Computed values

r²SCAN run on Pt2Si3 (P63/mmc), at 4 GPa finished: calculated band gap = 0.00 eV
LAK run on Zr3AlC (Pm-3m, No. 221), -0.5% biaxial strain parallel to (001) finished: electronic DOS in a window of about ±0.2 eV centered on the Fermi energy = 0.402 states/eV per atom
optB86b-vdW run on MgZrCoIn (F-43m, No. 216), lattice fixed to that of MgZrIrIn (remark: doubtful) finished: elastic constant C11 = 113.0 GPa, elastic constant C12 = 71.22 GPa, largest local magnetic moment (spin contribution) = 0.000 μ_B
PET-MAD-S 1.6+D3(BJ) (machine-learned potential) run on MgCd3Se2Te2 (P3m1) finished: incompressibility = 43 GPa
PBEsol run on Al5GaN5As (P1, No. 1) finished: average electron effective mass = 0.24 m0
rMS-RPBEl run on purple plague (gold dialuminide) finished: reflectance R at λ = 589 nm = 21.55 %, index of refraction n for 589 nm light = 1.732, extinction coefficient at 589 nm = 1.169, index of refraction n for 193 nm light = 0.822, extinction coefficient at 193 nm = 1.935
SevenNet-0 (machine-learned potential) run on Pb2RuTaO6 (P4/mmm, No. 123), at 5 GPa finished: volume per atom = 13.0 A^3/atom
r2SCAN+rVV10 run on Fe2Ga2S5 (P6_3/mmc, No. 194) finished: cell parameter a = 3.508 angstrom, c-axis length = 28.85 angstrom, crystal density = 4.446 g/cm3, average nearest-neighbor distance = 2.270 angstrom
PBEsol run on W2Co3NiSi6 (R3m, No. 160) finished: E_f = -0.30 eV per atom
r²SCAN run on MgZn2Cl6 (C2/m, No. 12), (001) plane strained biaxially by -2.25%, remaining dimensions unchanged finished: average electron effective mass = 0.81 m0
HSE06 run on Cd3SnSi2O8 (C2/m, No. 12) finished: calculated smallest direct gap = 2.865 eV, median energy of optical transitions = 8.994 eV
LDA+SOC run on TiNb2Mn3 (P4/mmm, No. 123), under uniaxial strain of +3.6% in the [001] direction (remark: doubtful: the average over energy may be far from the value at the Fermi level itself, and can even change the other way) finished: electronic DOS in a window of about ±0.2 eV centered on the Fermi energy = 0.793 states/eV per atom
r²SCAN run on W7Rh6 (R-3m, No. 166) finished: E_f = 0.06 eV per atom
PBEsol run on Sn2Ge2SSe3 (I4/mmm, No. 139), at 4 GPa finished: volume per atom = 22.1 A^3/atom
HSE06+D3(BJ) run on C10H6N4O4 (Fmmm, No. 69) finished: lowest zone-center optical phonon frequency (negative if imaginary) = 84.20 cm^-1
r²SCAN run on PbGeSeO6 (P312) finished: volume per atom = 12.9 A^3/atom